formula; system; method; remark; result
gas-phase reaction SiH2I2 → SiHI2 + H; -; RPBE//PBE0-D3(BJ); not checked against measurements; reaction enthalpy at 298 K 325.5 kJ/mol
gas-phase reaction HfCl4 + Si(OCH3)(OSiH3)3 → Hf(CH3O)Cl3 + SiCl(OSiH3)3; "second reactant: a molecular model of a methoxy group; surface modeled: silica"; ωB97M-V//ωB97X-D3(BJ); not checked against measurements; "reaction enthalpy at 298 K 12.4 kJ/mol; Gibbs energy of reaction at 100 °C and 1 bar 4.9 kJ/mol; Gibbs energy of reaction at 200 °C and 1 bar 3.3 kJ/mol; Gibbs energy of reaction at 300 °C and 1 bar 1.7 kJ/mol; Gibbs energy of reaction at 400 °C and 1 bar 0.3 kJ/mol"
gas-phase reaction Sb(SiMe3)3 + NH3 → Sb(SiMe3)2(NH2) + SiHMe3; -; ωB97M-V//PBE0-D3(BJ); not checked against measurements; "reaction enthalpy at 298 K 80.3 kJ/mol; Gibbs energy of reaction at 298 K and 1 bar 67 kJ/mol; Gibbs energy of reaction at 500 K and 1 bar 57 kJ/mol; Gibbs energy of reaction at 700 K and 1 bar 46 kJ/mol"
gas-phase reaction SiCl(CH3)3 + SiH3OH → Si(CH3)3(OSiH3) + HCl; "second reactant: a molecular model of a lone silanol, in its smallest model; surface modeled: silica"; ωB97M-V//ωB97X-D3(BJ); not checked against measurements; "reaction enthalpy at 298 K -12.6 kJ/mol; Gibbs energy of reaction at 100 °C and 1 bar -10.3 kJ/mol; Gibbs energy of reaction at 200 °C and 1 bar -8.7 kJ/mol; Gibbs energy of reaction at 300 °C and 1 bar -7.1 kJ/mol; Gibbs energy of reaction at 400 °C and 1 bar -5.3 kJ/mol"
gas-phase reaction MgH2 + H2O → MgH(OH) + H2; -; PBE0-D3(BJ); not checked against measurements; "reaction enthalpy at 298 K -98.5 kJ/mol; reaction entropy at 298 K and 1 bar 4 J/(mol K)"
the gas-phase reaction CH2CHNCH2 → CH2NH + C2H2; -; ωB97M-V//PBE0-D3(BJ); not checked against measurements; reaction enthalpy at 298 K 154.6 kJ/mol
gas-phase reaction Al(CH3CH(CH3)O)I2 → Al(CH3)I2 + CH3CHO; -; RPBE//PBE0-D3(BJ); not checked against measurements; reaction enthalpy at 298 K 109.3 kJ/mol
gas-phase reaction IrF3 → IrF2 + F; -; r2SCAN-D4//PBE0-D3(BJ); not checked against measurements; reaction enthalpy at 298 K 325.5 kJ/mol
metathesis reaction WCl5 + SiH2Cl2 → WHCl4 + SiHCl3 in the gas phase; -; PW6B95-D3(BJ)//ωB97X-D3(BJ); "not checked against measurements; strong spin-orbit coupling is left out"; reaction enthalpy at 298 K -5.1 kJ/mol
the gas-phase reaction AsH3 + H2O → AsH2(OH) + H2; -; r2SCAN-D4//PBE0-D3(BJ); not checked against measurements; reaction enthalpy at 298 K 44.7 kJ/mol
gas-phase reaction MoOF4 + HOSiH2OSiH2OH → Mo(OSiH2OSiH2OH)(OH)F4; "second reactant: a molecular model of a pair of neighbouring silanols; surface modeled: silica"; PBE0-D3(BJ)//ωB97X-D3(BJ); not checked against measurements; reaction enthalpy at 298 K -9.8 kJ/mol
gas-phase reaction SiMe3(NHSiMe3) + HF → SiMe2F(NHSiMe3) + CH4; -; ωB97M(2)//PBE0-D3(BJ); -; reaction enthalpy at 298 K -161.3 kJ/mol